First-principles data

monoclinic HfO$_{2}$ (P2$_{1}$/c), iridium incorporated on the hafnium sublattice (IrHf), net magnetization 0 μB (q = +1), 1 μB (q = 0) | DD-r2SCAN + one-dimensional multiphonon theory with HSE06 coupling (remark: the spin is unsure; a lower electronic state was found; the host also self-traps holes; such values missed their lab check badly, and real capture can be far faster) | direct nonradiative multiphonon hole capture cross section at T = 300 K, initial charge state 0: 1e-16 cm²
4H-SiC, silicon divacancy (VSi–VSi), at the h site of Si and the k site of Si, spin moment 6 μB in charge state -2 and 5 μB in charge state -3, metastable in charge states -2 and -3 | HSE06 + one-dimensional multiphonon theory (remark: the same atoms are lower as another defect; the pair isn't bound at some charges; from an extrapolated curve; such values missed their lab check badly, and real capture can be far faster) | direct NMP electron capture cross section, 300 K, charge state -2: 1.4e-19 cm² | direct NMP electron capture cross section, 150 K, charge state -2: 1.2e-20 cm² | direct NMP electron capture cross section, 450 K, charge state -2: 4.4e-19 cm² | C$_{n}$ (300 K, direct multiphonon capture, defect charge q = -2 before capture): 2.8e-12 cm³/s | apparent activation energy for thermally activated electron capture, from σ$_{n}$(T) near 300 K, capture at charge -2: 0.08 eV
β-Si$_{3}$N$_{4}$, vacancy on the nitrogen sublattice (VN), N site with Si coordination number 3 and average bond distance 1.73 Å, supercell moment 0 μB for charge +1, 1 μB for charge 0 | r2SCAN + one-dimensional multiphonon theory with HSE06 coupling (remark: the carrier changes its orbital on the way; depends on where the coupling is taken; such values missed their lab check badly, and real capture can be far faster) | direct nonradiative multiphonon hole capture cross section at T = 300 K, initial charge state 0: 5.3e-21 cm²